Computed values

PbVS3 (P63/mmc) | r²SCAN+rVV10 | density of states N(E) averaged over approximately EF ± 0.2 eV 0.689 states/eV per atom | spin polarization near EF 81.03 % | highest spin moment of any atom 0.863 Bohr magnetons
Pt2Cu3Al5 (P4/mmm), +1.5% biaxial strain in the (001) plane, other dimensions held | r2SCAN (remark: doubtful) | density of states N(E) averaged over approximately EF ± 0.2 eV 0.271 states/eV per atom
Zr₂TaNbN₄ (#25), (001) in-plane biaxial strain of +2% | LDA (VWN) | density of states N(E) averaged over approximately EF ± 0.2 eV 0.335 states/eV per atom
TiSi (#65), [001] axis strained uniaxially by -2% | LDA | density of states N(E) averaged over approximately EF ± 0.2 eV 0.536 states/eV per atom | E_strain 3.690 meV/atom | uniaxial stress σ (positive in tension) -4.092 GPa
TaWGe₂Si₂ (#5) | rSCAN | density of states N(E) averaged over approximately EF ± 0.2 eV 0.356 states/eV per atom
VTiCN (P4/mmm) | LDA | density of states N(E) averaged over approximately EF ± 0.2 eV 0.512 states/eV per atom | ⟨vF⟩ 5.033 10⁵ m/s
ordered Sn₂.₅Ge₀.₅C₂ (#156) | r²SCAN+rVV10 (remark: doubtful) | density of states N(E) averaged over approximately EF ± 0.2 eV 0.126 states/eV per atom
NiAs-type MoN (P63/mmc) | WC | density of states N(E) averaged over approximately EF ± 0.2 eV 0.828 states/eV per atom | ⟨vF⟩ 3.630 10⁵ m/s
CrB-type CaSi | r2SCAN | density of states N(E) averaged over approximately EF ± 0.2 eV 0.381 states/eV per atom | ⟨vF⟩ 3.928 10⁵ m/s
L12 PdCu3 (Pm-3m), -1.5% biaxial strain in the (001) plane | PBEsol | density of states N(E) averaged over approximately EF ± 0.2 eV 0.368 states/eV per atom | ⟨vF⟩ 7.033 10⁵ m/s | E_strain 3.304 meV/atom | mean in-plane stress (negative in compression) -2.882 GPa
LaFe2SbO6 (R32) | r2SCAN (remark: not the ground state) | density of states N(E) averaged over approximately EF ± 0.2 eV 0.282 states/eV per atom | spin polarization near EF -22.44 % | highest spin moment of any atom 4.007 Bohr magnetons
AgSb₃ (#221) | r²SCAN+D3(BJ) (remark: doubtful: the k-mesh, or the interpolation on it, may be too coarse) | density of states N(E) averaged over approximately EF ± 0.2 eV 0.564 states/eV per atom | ⟨vF⟩ 7.670 10⁵ m/s
Fe₃Sn (#194), lattice parameters set to Fe₃Ge values | optB86b-vdW | density of states N(E) averaged over approximately EF ± 0.2 eV 0.725 states/eV per atom | spin polarization near EF -34.31 % | highest spin moment of any atom 1.993 Bohr magnetons [lab value: unstrained Fe3Sn (D0_19, P63/mmc): ordered moment = 2.27 μB (for Fe, 77 K)]
NbZr3N4 (Cmmm), +6.75% shear strain between [001] and [100] | LAK | density of states N(E) averaged over approximately EF ± 0.2 eV 0.392 states/eV per atom | E_strain 37.81 meV/atom | shear stress component 14.88 GPa
K2WAgBr6 (Fm-3m), at 1 GPa | vdW-DF-C09 | density of states N(E) averaged over approximately EF ± 0.2 eV 1.122 states/eV per atom
ScSr₂VO₆ (#123), under an applied pressure of 6 GPa | WC | density of states N(E) averaged over approximately EF ± 0.2 eV 0.113 states/eV per atom
ordered Hf₀.₅Zr₀.₅B (#26) | r²SCAN+rVV10 | density of states N(E) averaged over approximately EF ± 0.2 eV 0.465 states/eV per atom
TiVN₂ (#25) | LDA | density of states N(E) averaged over approximately EF ± 0.2 eV 0.791 states/eV per atom | ⟨vF⟩ 2.135 10⁵ m/s
Eu₂SrIrO₆ (#225) | PBEsol (remark: doubtful) | density of states N(E) averaged over approximately EF ± 0.2 eV 1.537 states/eV per atom | spin polarization near EF 51.30 %
Ti₃W₄ (#69) | PBEsol | density of states N(E) averaged over approximately EF ± 0.2 eV 1.210 states/eV per atom
MnP-type NiSi (Pnma), at 6 GPa | r²SCAN+rVV10 | density of states N(E) averaged over approximately EF ± 0.2 eV 0.230 states/eV per atom
TiYAl₂O₆ (#164) | PBE | density of states N(E) averaged over approximately EF ± 0.2 eV 0.268 states/eV per atom | spin polarization near EF 100 % | highest spin moment of any atom 0.867 Bohr magnetons
TaNbCN (#156), +2.4% biaxial strain parallel to (0001), zero out-of-plane strain | optB88-vdW | density of states N(E) averaged over approximately EF ± 0.2 eV 0.671 states/eV per atom
MoRuN (#119), under an applied pressure of 4 GPa | r2SCAN | density of states N(E) averaged over approximately EF ± 0.2 eV 0.781 states/eV per atom